DFT results

| Formula | Symmetry | System | Theory | Remark | Result | experiment |
|---|---|---|---|---|---|---|
| GdVO4 (gadolinium vanadate) | P4/nbm | under uniaxial strain of -3% in the [110] direction, other dimensions fixed | optB86b-vdW+U+SOC | - | net moment 1.16 μB per atom | - |
| HfNbZnC | P-3m1 | - | HSE06 hybrid DFT | - | density of states within about 0.2 eV of the Fermi level 0.407 states/eV per atom | - |
| In2Ga2AlAs2Sb3 | Cm | - | MACE-MPA-0+D3(BJ) (machine-learned potential) | - | longitudinal speed of sound in a polycrystal 3.993 km/s; transverse speed of sound in a polycrystal 2.084 km/s; elastic Debye temperature 227.5 K | - |
| moissanite-6H (silicon carbide) | - | biaxially strained by +3% in the (11-20) plane | SevenNet-0 (machine-learned potential) | - | energy relative to the unstrained cell 24.42 meV/atom; mean in-plane stress, positive in tension 12.20 GPa | - |
| Eu2O2Se | P-3m1 | under uniaxial strain of -3% in the [11-20] direction | r2SCAN meta-GGA | - | density of states within about 0.2 eV of the Fermi level 0.870 states/eV per atom; spin polarisation near the Fermi level 92.06 %; largest spin moment on one atom 6.142 μB; energy relative to the unstrained cell 5.981 meV/atom; uniaxial stress, positive in tension -3.388 GPa | - |
| YHf2N3 | P-3m1 | under uniaxial strain of +2% in the [0001] direction, other dimensions fixed | mBEEF | - | density of states within about 0.2 eV of the Fermi level 0.247 states/eV per atom; energy relative to the unstrained cell 6.283 meV/atom; uniaxial stress, positive in tension 8.531 GPa | - |
| SiH3Br | Cmc21 | at 3 GPa | r2SCAN+D3(BJ) | without LO-TO splitting | top optical phonon 2354 cm⁻¹ | - |
| RhNiAs | F-43m | - | DFT (PBEsol) | - | energy of formation -0.32 eV per atom | - |
| orthorhombic zinc germanium nitride | Pna2_1 | - | r2SCAN meta-GGA | - | mean electronic relative permittivity 5.516; long-wavelength refractive index (mean over directions) 2.349 | ZnGeN2 (Pna21): refractive index = 2.46 (film, at 632.8 nm, along c, ellipsometry) |
| WNiCu2 | P4mm | - | MACE-MPA-0 (machine-learned potential) | without LO-TO splitting | top optical phonon 225 cm⁻¹ | - |
| BaZn2Si2 | P-3m1 | - | r2SCAN meta-GGA | - | resistivity times mean free path, ρλ (along c) 16.70 10⁻¹⁶ Ω m² | - |
| Ge3Si2 | R-3m | +4.5% biaxial strain in the (0001) plane | r2SCAN meta-GGA | - | strain normal to the (0001) plane -1.432 % | - |
| NaCaLuH6 | P-6 | 10 GPa | r2SCAN+rVV10 | - | calculated smallest direct gap 4.090 eV | - |
| LaLuH4 | P4/mmm | 1 + 1 superlattice | r2SCAN meta-GGA | - | resistivity from phonons at 300 K (in the basal plane) 24.03 μΩ cm; resistivity from phonons at 300 K (along c) 24.37 μΩ cm; electron-phonon coupling constant λ 0.378; electrons' mean free path at 300 K 9.548 nm | - |
| Ca2AgGa | P4/mmm | - | r2SCAN meta-GGA | - | resistivity times mean free path, ρλ (along c) 12.44 10⁻¹⁶ Ω m² | - |
| fluorite calcium fluoride | - | - | DFT (PBEsol) | - | bulk modulus 87 GPa | bulk modulus = 81 GPa (fluorite, isothermal, zero pressure) |
| In3Ge | I4/mmm | - | BEEF-vdW | - | calculated band gap 0.00 eV | - |
| BaMgPH | P6_3mc | - | HSE06 hybrid DFT | - | lowest optical phonon at the zone centre (negative if imaginary) 67.93 cm⁻¹ | - |
| In4P2AsSb | P-4m2 | - | MGGAC | - | mean electron mass 0.09 electron masses | - |
| Cr5Pt | Cmmm | - | DFT (PBEsol) | doubtful; without LO-TO splitting | top optical phonon 300 cm⁻¹ | - |
| Pb4SnS3Se2 | Imm2 | - | HSE06 hybrid DFT | - | volume 27.3 Å³ per atom | - |
| Pb5ZnSe2Te4 | P3m1 | - | PBEsol+U | - | volume 38.3 Å³ per atom | - |
| NaScCdCl6 | P3 | - | MGGAC | - | mean electron mass 2.26 electron masses | - |
| Ba2LaFeO6 | Fm-3m | - | BLYP | not the ground state | net moment 0.30 μB per atom | - |
| γ-titanium aluminide | - | - | EAM (force field) | - | lowest optical phonon at the zone centre (negative if imaginary) 272.3 cm⁻¹ | - |
| CaZnSi2 | R-3m | - | r2SCAN+D3(BJ)+SOC | - | calculated band gap 0.00 eV | - |
| NaHgBiS4 | I-4 | - | DD-RSH-CAM | - | calculated band gap 2.21 eV | - |
| HfNi2B2 | I4/mmm | - | PBEsol+SOC | - | density of states within about 0.2 eV of the Fermi level 0.537 states/eV per atom | - |
| NbTiC | P4/nmm | - | DFT (PBEsol) | doubtful | resistivity at 300 K 36.8 μΩ cm | - |
| Ti4PdAg3 | P4/mmm | - | HSE06 hybrid DFT | - | density of states within about 0.2 eV of the Fermi level 0.970 states/eV per atom | - |
| Cd2Fe3Si | R-3m | +2.4% biaxial strain in the (0001) plane | DFT (PBEsol) | - | volume 14.2 Å³ per atom | - |
| CaCdGe | P4/nmm | - | r2SCAN meta-GGA | - | energy of formation -0.52 eV per atom | - |